First-principles data

a-SiO2 (4.1 OH/nm²), band of the O-H stretch of hydrogen-bonded OH bonded to Mo and Si (one mode per cell) at the reacting site before the step O-H* + O-MoOCl3* → (O)2MoOCl2* + HCl (earlier: MoOCl4 binds at O-H and loses Cl as HCl), lateral cell size 1.5 nm² by rev-vdW-DF2 (remark: not checked against measurements; one small patch, and a learned potential made the glass) => surface-normal component of the infrared intensity per cell 110 km/mol
dimerized Si(100) slab (2×1 reconstruction, one terminal H per dimer atom), band of the symmetric stretch of H bonded to two B (the lower in wavenumber of 2 such; one mode per cell) at the reacting site after the step Si-H* + B2H6 → Si-B2H5* + H2, lateral cell size 1.2 nm² by rev-vdW-DF2 (remark: not checked against measurements; the product may have lower forms) => surface-normal component of the infrared intensity per cell 0.1 km/mol
β-Si3N4(0001) surface terminated with 6.0 NH2 and 6.0 NH per nm², band of the free N-H stretch of weakly hydrogen-bonded NH2 bonded to Si (one mode per cell) at the reacting site before the step N-HfCl2(NH2)* + NH3 → N-HfCl(NH2)2* + HCl (earlier: HfCl4 binds at N-H and loses Cl as HCl, then NH3 replaces the grafted group's Cl with NH2, releasing HCl), lateral cell size 1.5 nm² by rev-vdW-DF2 (remark: not checked against measurements) => surface-normal component of the infrared intensity per cell 0.9 km/mol